Simulation summary

Task: estimate the vdW-DF-cx result for monoclinic Ge2 Si2 W1 Zr3 [Pm] (lattice fixed to that of WTi<sub>3</sub>Si<sub>2</sub>Ge<sub>2</sub>).
Answer: density of electronic states g(E) within roughly 0.2 eV on either side of the Fermi level 0.568 states/eV per atom

Task: estimate the AM05 result for tetragonal intermetallic MnFe<sub>2</sub>Pd<sub>9</sub> [P4/mmm].
Answer: total magnetic moment per atom 1.13 μB/atom

Q: What does vdW-DF2 give for face-centered cubic Ir?
A: The density of electronic states g(E) within roughly 0.2 eV on either side of the Fermi level is 1.116 states/eV per atom, the avg. Fermi velocity v<sub>F</sub> is 6.831 10⁵ m/s, the Voigt–Reuss–Hill shear modulus is 147.8 GPa, the E<sub>Hill</sub> is 369.2 GPa, the elastic constant C<sub>11</sub> is 393.6 GPa and the elastic constant C<sub>12</sub> is 171.2 GPa.
As measured, it has a shear modulus of 220.41 GPa (298 K, average of experimental values), a Young's modulus of 517 GPa (polycrystal, annealed), a C11 of 580 GPa (single crystal, 300 K) and a C12 of 242 GPa (fcc, 298 K).

Task: estimate the DFT (PBEsol) result for tetragonal intermetallic TiCuAl [I4mm].
Answer: K<sub>0</sub> 133 GPa

Task: estimate the r2SCAN+rVV10 result for SnGeS2 [Pmn21].
Answer: mean atomic volume 22.6 Å^3/atom

Q: What does r2SCAN+D3(BJ)-ATM give for MgZnO2 [C2/m] (+2% uniaxial strain along [010])?
A: The E<sub>strain</sub> is 3.149 meV per atom and the stress along the uniaxial loading direction (positive for tension) is 5.204 GPa.

Task: estimate the DFT (PBE) result for cubic scandium arsenide (ScAs) [F-43m].
Answer: orientationally averaged electronic relative permittivity ε<sub>r</sub>,∞ 8.557, polarization-averaged long-wavelength refractive index 2.925 and refractive index difference n<sub>e</sub> − n<sub>o</sub> 0.000

Task: estimate the DFT (PBE) result for AgHg2N [P4/mmm].
Answer: N(E<sub>F</sub>) 0.404 states/eV per atom and avg. Fermi velocity v<sub>F</sub> 5.949 10⁵ m/s

Q: What does vdW-DF-C09 give for FeNiB2 [Amm2] (+2% uniaxial strain along [010])?
A: The computed band gap E<sub>g</sub> is 0.00 eV.

Task: estimate the PET-MAD-S 1.6 (machine-learned potential) result for rhombohedral B1 Mg2 O6 V1 [R3] (-3% [11-20] uniaxial strain).
Answer: mean atomic volume 9.4 Å^3/atom

Q: What does hybrid DFT (HSE06) give for monoclinic lanthanum palladium nickel oxide (La<sub>4</sub>PdNiO<sub>8</sub>) [C2/m] (pressure: 3 GPa) (remark: not the ground state)?
A: The total magnetic moment per atom is 0.14 μB/atom.

Q: What does DFT (r2SCAN) give for tetragonal copper thallium selenide (Cu<sub>2</sub>TlSe<sub>2</sub>) [I4/mmm] (lattice fixed to that of Ag<sub>2</sub>TlSe<sub>2</sub>)?
A: The average nearest-neighbor distance ⟨d<sub>NN</sub>⟩ is 2.726 Å and the Cu-site bond length averaged over the 8 nearest neighbours is 2.701 Å.

Task: estimate the DFT (LDA) result for rhombohedral lead zinc selenide (PbZnSe<sub>2</sub>) [R-3m].
Answer: formation energy -0.42 eV atom⁻¹

Task: estimate the DFT (PBEsol) result for cubic barium strontium niobium oxide (BaSrNb<sub>2</sub>O<sub>6</sub>) [Fm-3m].
Answer: K<sub>0</sub> 189 GPa

Task: estimate the DFT (PBE) result for monoclinic manganese zinc sulfide (MnZnS<sub>2</sub>) [Cm] (+1% equibiaxial strain in (001), other strain components zero).
Answer: ω<sub>max</sub>(Γ) of the simulation cell 306.7 1/cm, largest atomic spin magnetic moment 3.934 μ_B, E<sub>strain</sub> 1.784 meV per atom and half-trace of the in-plane stress tensor (compression negative) 1.360 GPa

Q: What does DFT (PBE) give for tetragonal O6 Pd1 Sr2 Te1 [I4/m]?
A: The m<sub>h</sub>* (harmonic average over directions) is 1.359 m0.

Task: estimate the HSE06@PBE result for NaBiTe2 [R-3m].
Answer: computed band gap E<sub>g</sub> 1.56 eV

Q: What does DFT (PBE) give for tetragonal potassium lanthanum ruthenium selenide (KLaRu<sub>2</sub>Se<sub>6</sub>) [P4/mmm]?
A: The formation energy is -0.59 eV atom⁻¹.

Task: estimate the DFT (PBE) result for a sheet of WReS4 (+1% biaxial strain in its plane).
Answer: computed band gap E<sub>g</sub> 0.00 eV

Task: estimate the DFT (PBEsol) result for hexagonal Ag3 As2 Ca3 P1 [P-62c].
Answer: mean atomic volume 20.2 Å^3/atom

Q: What does PET-MAD-S 1.6+D3(BJ) (machine-learned potential) give for monoclinic scandium gallium aluminum nitride (Sc<sub>2</sub>GaAl<sub>3</sub>N<sub>6</sub>) [Cm]?
A: The mean atomic volume is 9.4 Å^3/atom.

Q: What does DFT (PBEsol) give for cubic Ge1 Hf1 O4 [F-43m]?
A: The speed of sound (longitudinal, polycrystalline) is 6.096 km/s, the speed of sound (shear waves, polycrystal) is 2.300 km/s and the Debye temperature from elastic constants is 263.3 K.

Q: What does MACE-MPA-0 (machine-learned potential) give for trigonal titanium tantalum aluminum carbide (TiTaAlC) [P-3m1] (ordering with P-3m1 symmetry, 17% of pairs unlike)?
A: The mean atomic volume is 14.1 Å^3/atom.

Task: estimate the DFT (r2SCAN) result for orthorhombic La<sub>2</sub>Ti<sub>2</sub>O<sub>7</sub> [Cmc2<sub>1</sub>] (remark: doubtful).
Answer: m<sub>h</sub>* (harmonic average over directions) 3.948 m0